Calculated properties

| Crystal | Space group | Case | Theory | Remark | Result |
|---|---|---|---|---|---|
| monoclinic ZrO2 | #14 | vacancy-Ti pair (V_{O}–Ti_{Zr}), charge -1, spin 1/2, on the O site with 3 Zr at a mean 2.09 Å, about C1 symmetry, nucleus: O with 3 Zr at 2.11 to 2.22 Å and 1 Ti at 2.22 Å, 2.22 Å from the atom with the most spin | r²SCAN on HSE06 geometries | in a test radical the isotropic part was over 25% off the all-electron value | isotropic ¹⁷O hyperfine coupling a -2.91 MHz; axial ¹⁷O hyperfine coupling b (A∥ = a + 2b) -2.33 MHz |
| monoclinic HfO2 | - | Cu-Sc pair (Cu_{i}–Sc_{Hf}), charge +1, spin 1/2, about C1 symmetry, nucleus: O with 1 Cu at 1.91 Å and 3 Hf at 2.13 to 2.20 Å, 1.91 Å from the atom with the most spin | PBEsol on HSE06 geometries | - | isotropic ¹⁷O hyperfine coupling a -25.7 MHz; axial ¹⁷O hyperfine coupling b (A∥ = a + 2b) -18.0 MHz; quadrupole coupling eQVzz/h of ¹⁷O -3.44 MHz; net spin on the atom (in its Voronoi cell) 0.107 electrons |
| θ-Al2O3 | - | vacancy-Ga pair (V_{O}–Ga_{Al}), charge -1, spin 1/2, on the Al site with 4 O at a mean 1.77 Å and the O site with 3 Al at a mean 1.79 Å, about C1 symmetry, nucleus: O with 4 Al at 1.79 to 2.03 Å, 2.03 Å from the atom with the most spin | PBEsol on HSE06 geometries | - | isotropic ¹⁷O hyperfine coupling a -70.5 MHz; axial ¹⁷O hyperfine coupling b (A∥ = a + 2b) -4.86 MHz; quadrupole coupling eQVzz/h of ¹⁷O -1.14 MHz; net spin on the atom (in its Voronoi cell) 0.051 electrons |